Simulation summary

Calculations on an S atom (bonded to H and C, and to 2 W of the surface) of intact adsorbed BuSH on bare W(110) slab (coverage 0.88 × 10¹⁴ cm⁻²) with PBEsol ΔSCF on r2SCAN+rVV10 geometries (remark: not checked against measurements; at best metastable, as a reacted form is lower) yield a core-level S 2p3/2 binding-energy shift (relative to S bonded to H and C in gaseous BuSH, after adding the adsorbate-free surface's work function) of -0.10 eV.

Calculations on Sn replacing Hf adjacent to Sc replacing Hf in monoclinic hafnium(IV) oxide (charge 0, spin 1/2, about C1 symmetry, nucleus: Hf with 7 O at 2.03 to 2.21 Å, 2.14 Å from the atom with the most spin) with PBEsol on HSE06 geometries (remark: the isotropic part lacks core polarization) yield an isotropic hyperfine coupling constant of ¹⁷⁷Hf of -13.0 MHz and a ¹⁷⁷Hf dipolar HFC A_dip (A∥ = A_iso + 2A_dip) of -0.40 MHz.

Calculations on randomly located fluorine interstitial defects (F_i) in elemental tantalum (Im-3m, No. 229) (c = 6.0/100 per lattice site) with PBEsol yield a typical nearest-neighbor distance d(F–F) of 3.77 angstrom, a typical d_NN(F→Ta) of 2.07 angstrom and a typical nearest-neighbor distance d(Ta–Ta) of 2.75 angstrom.

With PBEsol, we obtain for the band of the Si-O stretch of OH bonded to Si and Zr (one mode per cell) at the reacting site after the step O-SiMe3* + ZrCl4 → O-ZrCl3* + SiMe3Cl (earlier: SiMe3(NMe2) binds at O-H and loses NMe2 as HNMe2) on α-cristobalite SiO2(101) slab bearing 4.9 single silanols (≡Si-OH) per square nanometer of surface (simulation cell of 1.6 nm²) (remark: not checked against measurements; the product may have lower forms; less sure, as it couples to atoms that were held; rough, from few k-points) an integrated IR absorption intensity per cell, summed over both in-plane polarisations of 480 km/mol.

With BEEF-vdW on rescaled rev-vdW-DF2 geometries, we obtain for substitutional W on the Ti site 1.3 Å below the Si-terminated C49-TiSi2(021) surface (axes labelled so that a < c < b) (remark: the same calculation in rev-vdW-DF2 missed its lab check on pure metals; the real surface would probably be partly covered by its own adatoms) a W-for-Ti substitution energy vs. solid tungsten and titanium of 1.23 eV and a ΔE_seg (this site minus the equivalent site at 4.5 Å depth) of -0.24 eV.

Calculations on the recoil ejection of F from the surface of Si0.5Ge0.5(100) (2×1), H-capped on every dimer atom, with 4.9 nm⁻² of the H exchanged for F (kick along the outward normal to the F atom, which has 1 F-Si bond to the surface and is outermost, 1.22 nm² cell at 0 K, one trajectory after a recoil of 5.167 eV, the departing fragment being the kicked atoms with any ligands that hung on them, less any that have broken away) with r2SCAN molecular dynamics (remark: may be off, as the trajectory didn't conserve energy well) yield a maximum force holding the departing fragment back of 4.45 eV/Å and a rise of the departing fragment at the peak restoring force of 1.41 angstrom.

Calculations on the band of the umbrella of CH3 bonded to C (one mode per cell) at the reacting site after the step Pt(MeCp)Me3 → Pt(MeCp)Me2* + Me* on Ru(0001), with a quarter layer of O in hcp hollows (2×2) (1.0 nm² cell) with PBEsol (remark: not checked against measurements; the product may have lower forms) yield an integrated IR absorption intensity per cell, polarised along the surface normal of 1.1 km/mol.

Calculations on the reaction Al(CH3)(Cp)* → Al(Cp)* + CH3* on Al/Cu-terminated θ-CuAl2(101) with rev-vdW-DF2 (remark: this method missed its lab check) yield a forward activation barrier from the adsorbed reactant of 0.59 eV.